Calculated properties

rVV10 predicts that La₃H₃I₂ClBr₃ (space group Cm, no. 8) has a bulk modulus K of 25 GPa.

DFT (LDA) gives Cs₅AuO₂S (space group P4/mmm, no. 123) a bulk modulus K of 27 GPa.

DFT-PBEsol gives Ti₂Pt₂PbSi (space group P4̄m2, no. 115) a bulk modulus K of 157 GPa.

DFT-PBEsol gives PdSbAs (space group Pmn2₁, no. 31) a bulk modulus K of 109 GPa.

DFT-PBEsol predicts that LiBiSSe (space group R3m, no. 160) has a bulk modulus K of 44 GPa.

DFT-PBEsol predicts that TiNbC2 (space group P-6m2) has a bulk modulus K of 231 GPa.

HISS gives Hf2MnPd (space group Fm-3m) a bulk modulus K of 157 GPa.

PET-OMAD-S (machine-learned potential) predicts that Sc₆LiCd₂Ga₃ (space group Immm, no. 71) has a bulk modulus K of 70 GPa.

PET-OMat-S (machine-learned potential) gives MgB₂GeO₆ (space group R3̄, no. 148) a bulk modulus K of 148 GPa.

PET-MAD-S 1.6 (machine-learned potential) gives ordered CuGa₂AsSe₀.₅S₁.₅ (space group C2, no. 5) a bulk modulus K of 69 GPa.

DFT-r2SCAN predicts that HfB (hafnium monoboride) (space group Cmcm, no. 63) has a bulk modulus K of 207 GPa.

HSE12 gives ordered GaAs₀.₂₅P₀.₂₅Sb₀.₅ (space group I4̄, no. 82) a bulk modulus K of 68 GPa.